crystal	symmetry	theory	result
CrWPt6	P-6m2	PBEsol	lowest zone-center optical phonon frequency (negative if imaginary) 61.13 cm⁻¹
AsS2	P-3m1	r2SCAN+D3(BJ)	average DOS within approximately ±0.2 eV of the Fermi level 0.433 states/eV per atom; mean Fermi speed 5.042 10⁵ m/s; isotropic shear modulus μ (Hill approximation) 19.77 GPa; Young's modulus (Voigt–Reuss–Hill average) 51.26 GPa; energy per atom referenced to the P21 structure 147.4 meV per atom; Poisson's ratio (Hill) 0.296